{"compound": "BaSrZn", "space_group": "F-43m", "method": "HISS", "lowest optical phonon frequency at Γ (imaginary shown as negative) [1/cm]": 86.46}
{"compound": "PbCdTeO6", "space_group": "P312, No. 149", "method": "HSE06 hybrid DFT", "lowest optical phonon frequency at Γ (imaginary shown as negative) [1/cm]": 79.15}
{"compound": "CuAu-type IrNb", "system": "under uniaxial strain of -1.5% in the [100] direction", "method": "HSE06 hybrid DFT", "lowest optical phonon frequency at Γ (imaginary shown as negative) [1/cm]": 151.9}
{"compound": "Hg2Ca", "space_group": "Imma, No. 74", "method": "HSE06 hybrid DFT", "remark": "doubtful", "lowest optical phonon frequency at Γ (imaginary shown as negative) [1/cm]": 11.78}